Computed values

## β-ZrF4(100), ligand transfer F* + AlCl(CH3)2 → CH3* + AlFCl(CH3), which hands CH3 to a top Zr atom (originally bonded to 6 F; already with 2 CH3 in place of as many F), 1.54 nm² cell
ωB97M-V//r²SCAN+rVV10 results
remark: r2SCAN+rVV10 missed its lab check on barriers; a higher saddle may lie on the way; a lower path may exist; the barrier may be largely the molecule's release from another site; the saddle may be that of another motion
transition state energy with respect to the separated reactants: 0.68 eV

## SiO2(101) surface in the α-cristobalite phase with a silanol number of 4.9 OH/nm² (single silanols), etch step (*O)SiF(CH3)2 + HF(g) + NH3(g) → *OH + NH3(g) + SiF2(CH3)2(g) (HF breaking the last Si-O back bond, with NH3 as the proton's relay), computational cell spanning 1.63 nm² in the surface plane
rev-vdW-DF2//r²SCAN+rVV10 results
remark: r2SCAN+rVV10 missed its lab check on barriers; a barrierless path may exist; a higher saddle may lie on the way
TS energy relative to isolated reactants: -0.77 eV
energy barrier for the back reaction from the adsorbed product complex: 0.36 eV

## vitreous Al3O3N, reaction Al-O + H2 → Al-H + H-O of one molecule with one Al-O bond, averaged over 2 representative bonds
r²SCAN on r²SCAN+rVV10 geometries results
remark: barely checked against measurements; a learned potential made the glass; probably about 0.2 eV too low, to judge by coupled cluster on molecules; the search is unsure in glasses with a metal; the molecule may have easier ways to react; at some sites the attacked bond doesn't fully break
E(TS) − E(free molecule) − E(empty glass): 2.63 eV

## vitreous SrTiO3, reaction Sr-O + NH3 → Sr-NH2 + H-O of one molecule with one Sr-O bond, lowest of all such bonds tested
r²SCAN+rVV10 results
remark: barely checked against measurements; a learned potential made the glass; probably about 0.2 eV too low, to judge by coupled cluster on molecules; the search is unsure in glasses with a metal; the attacked bond doesn't fully break
E(TS) − E(free molecule) − E(empty glass): 0.17 eV

## vitreous ZnSnO3, reaction Sn-O + H2 → Sn-H + H-O of one molecule with one Sn-O bond, one typical bond, r(Sn–O) = 2.09 Å, CN(attacked Sn) = 6 O, CN(leaving O) = 2 Sn + 1 Zn, θ at O = 98°, 108° relative to the bond
r²SCAN on r²SCAN+rVV10 geometries results
remark: barely checked against measurements; a learned potential made the glass; other bonds change too; probably about 0.2 eV too low, to judge by coupled cluster on molecules; the search is unsure in glasses with a metal; reducing the cations instead may be far more favourable
E(TS) − E(free molecule) − E(empty glass): 2.27 eV
reaction barrier measured from the molecule's most stable state beside the bond: 1.35 eV

## B/P co-doped amorphous silica (3 B and 2 P per 14 Si, Si28B6P4O75 supercell), reaction P=O + H2 → P(H)-OH of one molecule with one P=O bond, at one 1.46 Å bond picked as typical, with the attacked P bonded to 4 O, and the double bond's O to 1 P
rev-vdW-DF2 on r²SCAN+rVV10 geometries results
remark: barely checked against measurements; the glass is a bond-switching model; probably about 0.2 eV too low, to judge by coupled cluster on molecules
E(TS) − E(free molecule) − E(empty glass): 2.11 eV
reaction barrier measured from the molecule's most stable state beside the bond: 2.18 eV

## amorphous silicon oxycarbide with 9% C and no H (modelled as Si42C10O64), reaction Si-C + CH3OH → Si-OCH3 + H-C of one molecule with one Si-C bond, at one 1.97 Å bond picked for a low product, with the attacked Si bonded to 3 O and 1 C, and the leaving C to 4 Si at angles of 100°, 110° and 111° to the bond
rev-vdW-DF2 on r²SCAN+rVV10 geometries results
remark: barely checked against measurements; the glass is a bond-switching model; other bonds change too; probably about 0.2 eV too low, to judge by coupled cluster on molecules; the highest of 3 saddles; the H passes by way of another atom; a higher saddle may lie on the way
E(TS) − E(free molecule) − E(empty glass): 0.88 eV
reaction barrier measured from the molecule's most stable state beside the bond: 1.47 eV

## borosilicate glass (BSG) with 4 B atoms per 15 Si atoms (Si30B8O72 cell), reaction Si-O + HCl → Si-Cl + H-O of one molecule with one Si-O bond, for cleavage of one 1.62 Å bond selected for a low transition-state energy, where the attacked Si has 4 O neighbors and the departing O has 2 Si neighbors, with an Si–O–Si angle of 127°
r²SCAN on r²SCAN+rVV10 geometries results
remark: barely checked against measurements; the glass is a bond-switching model; probably about 0.2 eV too low, to judge by coupled cluster on molecules
E(TS) − E(free molecule) − E(empty glass): 1.06 eV
reaction barrier measured from the molecule's most stable state beside the bond: 1.27 eV